{"formula": "single platinum adatom on the silicon (100)-(2×1) surface with one chlorine atom bonded to every dimer atom", "xc": "r2SCAN+rVV10", "d_TS(ad–Si), shortest, lowest-barrier hop [Å]": 2.25, "height above the topmost atom of the clean surface at the saddle point of the lowest-barrier hop [Å]": -1.49, "adatom spin moment magnitude (Hirshfeld) at the lowest-barrier hopping saddle point [μ_B]": 0.00}